DFT results

At the PET-OMat-S (machine-learned potential) level, an isolated sheet of molybdenum diselenide (uniaxially strained in-plane by -1.2%, normal to a shortest lattice vector) shows a lowest zone-center optical phonon frequency (negative if imaginary) of 162.0 1/cm. According to MACE-MPA-0 (machine-learned potential), InGaAlSb3 (P3m1) has an average volume per atom of 31.8 Å³ per atom. At the PET-OMat-S (machine-learned potential) level, FePtNi (P3m1) (remark: without LO-TO splitting) shows a highest-frequency Γ mode without LO–TO splitting of 278 1/cm. When NbC (Fm-3m) is measured, the formation enthalpy is -140.4 kJ/mol (298 K). According to DFT (PBEsol), NbC (P63mc) has a formation energy per atom of 0.02 eV atom⁻¹.